Computed values

Crystal & Symmetry & Case & Functional & Remark & Principal ⁹¹Zr hyperfine value (smallest in size) [MHz] & Principal ⁹¹Zr hyperfine value (middle in size) [MHz] & Principal ⁹¹Zr hyperfine value (largest in size) [MHz] \\
\hline
monoclinic ZrO2 & P21/c & F on O's site, charge 0, spin 1/2, on the O site with 3 Zr at a mean 2.09 Å, about C1 symmetry, nucleus: Zr with 7 O at 2.07 to 2.29 Å, 3.32 Å from the atom with the most spin & hybrid DFT (HSE06) & hardly checked against measurements for such a metal; much of the isotropic part may be the PAW potential's error; the isotropic part is numerically unsure by about 3 MHz; the orbital term is left out, and may be large; the isotropic part lacks core polarization & 9.04 & 13.5 & 16.1 \\
HfZrO$_{4}$ & Pc & complex of a F substitutional on O and a H interstitial defect, polar orthorhombic phase, Hf and Zr in alternate (001) planes, charge +1, spin 1/2, on the O site with 1 Hf and 2 Zr at a mean 2.11 Å, about C1 symmetry, nucleus: Zr with 7 O at 2.07 to 2.21 Å, 3.34 Å from the atom with the most spin & hybrid DFT (HSE06) & hardly checked against measurements for such a metal; this charge is never the stable one; much of the isotropic part may be the PAW potential's error; the isotropic part is numerically unsure by about 3 MHz; the orbital term is left out, and may be large; the isotropic part lacks core polarization & 11.0 & 17.1 & 20.3 \\